| Formula | Symmetry | System | lab value | Method | Remark | Result |
|---|---|---|---|---|---|---|
| H transfer to the surface, SiH2OC(CH3)(CHC(CH3)(O))* → SiHOC(CH3)(CHC(CH3)(O))* + H*, on Ru(10-11) | - | - | - | harmonic transition-state theory on r²SCAN+rVV10//rev-vdW-DF2 | the same calculation in rev-vdW-DF2 missed its lab check on barriers; no saddle, as the path falls straight to the products; a reactant or product has no intact minimum; further bonds break past the saddle | log10 of the backward rate constant in site⁻¹ s⁻¹ at 300 °C and unit coverages 13.1 |
| oxygen vacancy in amorphous gallium–zinc oxide (Ga:Zn atomic ratio 5:1) | - | 174-atom sample no. 7 | - | r²SCAN + transition-state theory | a learned potential made the glass; not checked against measurements | log10 D (cm²/s) at 100 °C, E_F at the CBM, with trapping in charge state 0 -22.4; log10 D (cm²/s) at 200 °C, E_F at the CBM, with trapping in charge state 0 -17.9; log10 D (cm²/s) at 300 °C, E_F at the CBM, with trapping in charge state 0 -14.9; log10 D (cm²/s) at 400 °C, E_F at the CBM, with trapping in charge state 0 -12.8 |
| diethylzinc on clean W(110) | - | coverage 0.88 per nm², intact | - | r²SCAN+rVV10 | at best metastable, as a reacted form is lower in r2SCAN+rVV10 | E_def,surf 0.21 eV; deformation energy of the adsorbate 1.79 eV; E_int between the deformed adsorbate and surface -4.23 eV; non-local dispersion part of the adsorption energy -0.61 eV |
| NiAs-type RhTe | - | - | a = 3.987, c = 5.661 Å (NiAs type, 298 K) | r2SCAN | - | unit-cell parameter a 4.022 Å; c-axis lattice parameter 5.708 Å |
| product complex of the gas-phase ligand exchange Nb(N(CH3)2)5 + AlH3 → NbH(N(CH3)2)4 + AlH2(N(CH3)2) | - | singlet | - | ωB97X-D3(BJ) | - | Al–N distance (bond formed in the reaction) 1.91 Å; Al-N MBO (bond formed on reaction) 0.70 |
| CH3NHCH* dissociation to CH3NHC* + H* at the (111) surface of nickel | - | - | - | harmonic transition-state theory on RPBE//rev-vdW-DF2 | - | log10 k_f(200 °C) in s⁻¹ 13.0; log10 k_f(300 °C) in s⁻¹ 13.1; log10 k_f(400 °C) in s⁻¹ 13.1; log10 of the backward rate constant in site⁻¹ s⁻¹ at 300 °C and unit coverages 4.1 |
| conversion of adsorbed Ta(CH3)3Cl2 and adsorbed AlCl2 into adsorbed Ta(CH3)3Cl and adsorbed AlCl3 on Al-terminated Al3Ta(110) | - | - | - | optB88-vdW//rev-vdW-DF2 | the same calculation in rev-vdW-DF2 missed its lab check; an adsorbed state has a lower form, perhaps behind a barrier; the barrier may be too low, as DFT didn't follow the whole path; no saddle, as the path falls straight to the products | top of the proposed energy profile, referenced to the individually adsorbed reactants 0.30 eV |
| the reaction CH3C(CH)CH2* → CH3C(CH)CH* + H* on Mo(321) | - | - | - | RPBE//rev-vdW-DF2 | not checked against measurements | reaction energy with each species adsorbed separately -0.58 eV |
| gaseous HiPr-amd | - | name: N,N'-diisopropylacetamidine | - | binary-encounter-Bethe (BEB) theory on Hartree-Fock orbitals with an ωB97M-V threshold | not checked against measurements | electron-impact TICS at 8 eV 0.00574 Å²; electron-impact TICS at 10 eV 0.373 Å²; electron-impact TICS at 12 eV 0.908 Å²; electron-impact TICS at 15 eV 2.66 Å²; electron-impact TICS at 20 eV 7.82 Å²; electron-impact TICS at 30 eV 15.9 Å² |
| PtAl | P213 | randomly placed Al vacancies, 6.2 per 100 lattice sites, or 12% of the Al sites | - | PBEsol | - | RMS atomic displacement from lattice sites 0.07 Å; largest principal strain against the perfect crystal at equal volume (in any cell, uncertain by up to 2 points) 0.2 % |
| the gas-phase ion-pair formation e⁻ + ReO2F3 → ReO2F2⁺ + F⁻ + e⁻ | - | - | - | ωB97M-V//ωB97X-D3(BJ) | not checked against measurements | 0 K thermochemical threshold energy 10.11 eV |
| amorphous In-Ga-Zn-O (In:Ga:Zn = 4:2:3) | - | 11 O atoms (those within 4 Å of the defect) at interstitial H (charge -1; as H on metal; nearest metals Zn at 1.7 Å, In at 2.0 Å, Ga at 2.5 Å, Zn at 3.0 Å and In at 3.1 Å) | - | r2SCAN | not checked against measurements; a learned potential made the glass; usually not the lowest form at this charge; includes a lasting rearrangement of the glass; without the cell's charged background, about 0.2 eV higher per unit of positive charge | mean initial-state ΔE_B(O 1s) relative to the same atoms with no defect -0.19 eV |
| Hf0.5Zr0.5O2:Er (Pca2₁, 6.25% cation-site substitution, 1.56% of O sites vacant for charge balance) | - | (111) film at -2% biaxial strain, one quasi-random Hf15Zr15Er2O63 cell | - | r²SCAN+rVV10 | - | mean q_B(Er) 2.19 e; mean q_B(Hf) 2.72 e; mean q_B(Zr) 2.68 e; mean q_B(O) -1.36 e |
| an adlayer of SiH on Sc/Si-terminated ScSi(010) (axes c < a < b) | - | 1.16 nm² cell | - | rev-vdW-DF2 | - | WF at 6.9 per nm² 4.59 eV; Δq_Bader per adsorbate (mean, negative for electron gain) at 6.9 nm⁻² -0.39 e; WF at 8.6 per nm² 4.68 eV; Δq_Bader per adsorbate (mean, negative for electron gain) at 8.6 nm⁻² -0.35 e; WF at 10.3 per nm² 4.75 eV; Δq_Bader per adsorbate (mean, negative for electron gain) at 10.3 nm⁻² -0.33 e |
| a free-standing (011) film of 5 cation layers cut from polar orthorhombic (Pmn21) HfO2 | - | indexed on a 3.4 × 5.1 × 3.8 Å cell, bare, faces named by its polarization as cut | - | r²SCAN+rVV10 | not checked against measurements; the film left that phase as it relaxed, and what it became depends on the search | average bond length of 2-fold coordinated O at the positive polar surface 1.98 Å; average Bader charge of 2-fold coordinated O on the positive polar surface -1.22 e; average bond length of 3-fold coordinated O at the positive polar surface 2.13 Å; average Bader charge of 3-fold coordinated O on the positive polar surface -1.33 e; average bond length of 4-fold coordinated O at the positive polar surface 2.19 Å; average Bader charge of 4-fold coordinated O on the positive polar surface -1.35 e |
| amorphous InGaZnO4 (cooled at 270 K/ps) | - | O atom (bonded to 2 In and 1 Ga; to 3 In and 1 Ga without the defect; 3.39 Å from the defect) at interstitial H (charge +1; as a hydroxyl; nearest metals Ga at 2.5 Å, In at 2.7 Å, Zn at 3.0 Å, In at 3.2 Å and Ga at 3.6 Å) | - | r2SCAN | not checked against measurements; a learned potential made the glass; without the cell's charged background, about 0.2 eV higher per unit of positive charge; with the core hole its sign may differ | initial-state oxygen 1s core-electron binding energy minus its mean value in the film without defects -0.31 eV; change in the atom's initial-state O 1s binding energy on introducing the defect -0.12 eV |
| ZrF4 (β polymorph), (-111) surface | - | reaction Zr* + 4 F* + NH3(g) → Zr vacancy + ZrF4(NH3)(g) at a top Zr atom (originally bonded to 6 F), 1.80 nm² cell | - | r²SCAN+rVV10 | not checked against measurements | overall energy of reaction per atom etched 1.69 eV |
| a free-standing (-101) film of 8 cation layers cut from monoclinic (P21/c) ZrO2 | - | at -1.5% biaxial strain, bare | - | r²SCAN+rVV10 | not checked against measurements | effective coordination number (ECoN) of cation layer 1, counted from the surface (average of the two surfaces) 5.2; effective coordination number (ECoN) of cation layer 2, counted from the surface (average of the two surfaces) 6.8; effective coordination number (ECoN) of cation layer 3, counted from the surface (average of the two surfaces) 6.7; effective coordination number (ECoN) of cation layer 4, counted from the surface (average of the two surfaces) 6.8 |
| gaseous GeCl3(NEtMe) | - | name: trichloro(ethylmethylamino)germane | - | binary-encounter-Bethe (BEB) theory on Hartree-Fock orbitals with an ωB97M-V threshold | not checked against measurements | electron-impact TICS at 10 eV 0.144 Å²; electron-impact TICS at 12 eV 0.435 Å²; electron-impact TICS at 15 eV 2.02 Å²; electron-impact TICS at 20 eV 6.87 Å²; electron-impact TICS at 30 eV 14.0 Å²; electron-impact TICS at 50 eV 20.1 Å² |
| the reaction Al(CH3CH(CH2)CH3)(iPr-amd)* → Al(iPr-amd)* + CH3CH(CH2)CH3* on Al/Ni-terminated NiAl(110) | - | iPr-amd: N,N'-diisopropylacetamidinate | - | r²SCAN+rVV10//rev-vdW-DF2 | the same calculation in rev-vdW-DF2 missed its lab check | E_a from the adsorbed reactant 0.64 eV |
| dissociation of SiH3N(C(CH3)(NCH3))(CH3)* into Me-amd* and SiH3* on Ni/Si-terminated NiSi(111) | - | Me-amd: N,N'-dimethylacetamidinate | - | rev-vdW-DF2 | it probably has a faster way to split | N–Si distance in the transition state, breaking bond 2.19 Å; magnitude of the TS imaginary frequency with the slab atoms held fixed 233 cm-1; net adsorbate charge at the transition state from Bader analysis -1.60 e; zero-point vibrational energy correction to the forward reaction barrier -0.05 eV |
| Hf(NEtMe)4 adsorbed on Si(111), with one CH3 on each top Si atom | - | coverage 0.65 per nm², intact | - | r²SCAN+rVV10 in VASP | not checked against measurements | adsorption energy (negative if bound) -0.67 eV |
| Cu | #225 | substitutional Al-Si pair (both on Cu sites), 108-site supercell | - | RPBE on rescaled r²SCAN geometries | the same calculation in r2SCAN missed its lab check on indium's pairs in Cu and Ag; may not be converged with the k-mesh | maximum binding energy among the configurations examined (attraction positive) 0.006 eV |
| bare GaAs(110) | - | surface Ga atom (bonded to 3 As, and to Cl of the adsorbate; 0.3 Å below the adsorbate-free surface's top heavy atom) beside the adsorbed product of the step HfCl4 → HfCl3* + Cl*, coverage 0.74 per nm² | - | r²SCAN on r²SCAN+rVV10 geometries | the product may have lower forms | ground-state Bader charge of Ga 0.94 e; net Bader charge of the core-ionized gallium atom, core-hole charge included 0.93 e |